When the ligand transfer Cl* + H(Me2amd) → Me2amd* + HCl (Me2amd = N,N'-dimethylacetamidinate), which hands Me2amd to the added Co atom (originally bonded to 4 Cl) on (10-14) CoCl2 with one additional CoCl2 unit (1.49 nm² cell) is calculated with r2SCAN+rVV10, the N-Co distance at the transition state (a bond that the reaction forms) is 2.06 Å, the H-Cl distance at the transition state (a bond that the reaction forms) is 1.29 Å, the H-N distance at the transition state (a bond that the reaction breaks) is 2.22 Å, the Cl-Co distance at the transition state (a bond that the reaction breaks) is 2.76 Å and the lower bound on the transition state's imaginary frequency is 184 cm-1.